DFT results

compound	symmetry	case	measured	theory	result
rocksalt barium telluride	-	(110)-oriented surface, 14.7 Å slab	BaTe (cubic, Fm-3m): ionisation energy = 4.8 eV (298 K, photoelectric threshold)	HSEsol	valence band maximum below the vacuum level 4.5 eV
Zn3InGaO6	R3m	neutral oxygen-site vacancy (site 5 of 6), 33-atom host supercell	Zn3InGaO6 (amorphous): optical gap = 2.95 eV (298 K, nominal target composition, film Zn content differs, Tauc plot)	HSE06@PBE	calculated widest band gap in the vicinity of the Fermi level 1.319 eV; calculated ε(lowest unoccupied) − ε(highest occupied) 1.319 eV